First-principles data

a free-standing (100) slab of polar orthorhombic (Pca21) ZrO₂ with 6 cation layers (polar axis c, 1×2 cell, bare, 1 Hf for Zr per 51 Å² cell, dopants in the outermost cation layer) was studied in r²SCAN+rVV10 (remark: this method missed its lab check; the doped film is only metastable; the doped film is only metastable with the dopants in the middle), where its segregation energy from the film's middle (negative if favorable) equals 0.087 eV per Hf.